{"compound": "TaMoCo", "space_group": "I4mm", "method": "PBEsol", "D_calc [g cm⁻³]": 12.78, "mean nearest-neighbour distance [Å]": 2.633, "a [Å]": 3.146, "lattice constant c [Å]": 8.813, "mean distance between the tantalum site and the 11 closest atoms [Å]": 2.769}